## monoclinic zirconia, Mg replacing Zr next to Si replacing Zr (Mg_Zr–Si_Zr), charge -1, spin 1/2, about C1 symmetry, nucleus: O with 3 Zr at 2.06 to 2.18 Å, 2.51 Å from the atom with the most spin
hybrid DFT (HSE06) results
remark: this charge is never the stable one; the sign means little, as η is near 1
electric quadrupole interaction constant eQV_zz/h of O-17: -0.92 MHz
EFG asymmetry parameter η: 0.95

## ordered Hf0.5Zr0.5O2 (Pc), C replacing O next to Y replacing Zr (C_O–Y_Zr), polar orthorhombic phase, Hf and Zr in alternate (001) planes, charge 0, spin 1/2, on the O site with 2 Hf and 1 Zr at a mean 2.11 Å, about C1 symmetry, nucleus: O with 1 Zr at 2.00 Å, 1 Hf at 2.05 Å and 1 Y at 2.28 Å, 2.81 Å from the atom with the most spin
r2SCAN on HSE06 geometries results
remark: this charge is never the stable one
electric quadrupole interaction constant eQV_zz/h of O-17: -1.10 MHz
Voronoi atomic spin population ρ: 0.019 electrons

## antiferrodistortive strontium titanate, vanadium replacing Ti, charge -1, spin 1, about C1 symmetry, nucleus: O with 1 Ti at 1.84 Å, 1 V at 2.03 Å and 2 Sr at 2.67 to 2.69 Å, 2.03 Å from the atom with the most spin
r2SCAN on HSE06 geometries results
remark: some of the distortion may be the host's own
electric quadrupole interaction constant eQV_zz/h of O-17: -0.90 MHz
Voronoi atomic spin population ρ: 0.022 electrons

## quartz-type germanium dioxide, F replacing O next to an O monovacancy (F_O–V_O), charge 0, spin 1/2, about C1 symmetry, nucleus: O with 2 Ge at 1.73 to 1.78 Å, 1.78 Å from the atom with the most spin, the higher in isotropic coupling's size of 2 such
r2SCAN on HSE06 geometries results
remark: this charge is never the stable one
electric quadrupole interaction constant eQV_zz/h of O-17: -6.92 MHz
Voronoi atomic spin population ρ: 0.077 electrons